formula  symmetry  case  functional  remark  result
O4SnSr2  Cmce, no. 64  Hf dopant on a Sr site (HfSr), 1/8 substitution  HSE06 hybrid DFT  doubtful: a label or description may not fit the structure that was computed  mean distance from the doped site to its 8 nearest neighbours 2.413 Å
HfSe3  P21/m, no. 11  Mg dopant on a Hf site (MgHf), Mg doping level: 6.25%  r²SCAN+rVV10  doubtful: the cells may differ in a second way, such as a distortion that only some of them made, so their differences needn't come from the stated change  mean distance from the doped site to its 8 nearest neighbours 2.884 Å
PScSe  P4/nmm, no. 129  As dopant on a P site (AsP), As doping level: 12.5%  DFT (PBEsol)  doubtful: differences from other cells or methods may come from unequal k-meshes, smearings or other settings  mean distance from the doped site to its 8 nearest neighbours 2.709 Å
RuBi2O6  C2/m  Ge substituting for Bi (8-fold site), 1 in 8  r2SCAN meta-GGA  -  mean distance from the doped site to its 8 nearest neighbours 2.421 Å; change in volume per atom 1.947 %
Mg4Ag3Ga  P4/mmm  Zn substituting for Ag (site 2 of 2), 1 in 12  r2SCAN meta-GGA  -  mean distance from the doped site to its 8 nearest neighbours 2.851 Å; change in volume per atom -0.514 %
HfO3Sr  Cmcm, no. 63  Er dopant on a Sr site (ErSr) (8-fold site), 1/8 substitution  DFT (PBEsol)  doubtful: the cell's symmetry or starting geometry may have kept it from a lower structure  mean distance from the doped site to its 8 nearest neighbours 2.665 Å; change in volume per atom -0.546 %
TlCuMnSe2  I-4m2  Bi substituting for Mn, 1 in 5  r2SCAN meta-GGA  not the ground state  mean distance from the doped site to its 8 nearest neighbours 2.989 Å; change in volume per atom 3.510 %
O4VY  I41/amd, no. 141  W dopant on an Y site (W_Y), 1/6 substitution  DFT (PBEsol)  doubtful: the result may have an error that comes from the set-up or the analysis  mean distance from the doped site to its 8 nearest neighbours 2.187 Å
Fe11Si5  Pm-3m, no. 221  Cd dopant on a Fe site (CdFe) (next to 8 Fe), 1/22 substitution  r2SCAN meta-GGA  -  mean distance from the doped site to its 8 nearest neighbours 2.508 Å; change in volume per atom 7.151 %
V5MoFe2  I4/mmm  Co substituting for Fe, 12.5% Co  r2SCAN meta-GGA  doubtful: the cells may be in different spin or electronic states, so their differences needn't come from the stated change  mean distance from the doped site to its 8 nearest neighbours 2.571 Å
tetragonal BaO4W  -  Zr dopant on a Ba site (ZrBa), 1/4 substitution  DFT (PBEsol)  -  mean distance from the doped site to its 8 nearest neighbours 2.229 Å; change in volume per atom -18.11 %
Heusler Fe2MnSi  -  Be dopant on a Fe site (BeFe), Be doping level: 25%  DFT (PBEsol)  -  mean distance from the doped site to its 8 nearest neighbours 2.369 Å; change in volume per atom -1.458 %